Formula  Symmetry  Case  Method  Remark  Result
Cl substituting for Al at the coincidence interface of IrAl(110) with Ta-terminated WC-type TaN(0001)  -  one solute atom per 1.14 nm², matched at 9:16 surface cells, rotated by 5.9°, TaN strained by -0.4% and -4.2%  RPBE  not checked against measurements; an idealized interface, with no sites tried inside the TaN  segregation energy at the most stable site, relative to a substitutional site in bulk IrAl (negative = favorable segregation) -1.72 eV
cubic cobalt metal (Co)  Fm-3m  sheared along [1-10] on (111), cell otherwise free to relax  RPBE  -  τ_true at shear strain γ = 14% 4.77 GPa; τ_true at shear strain γ = 17.5% 3.89 GPa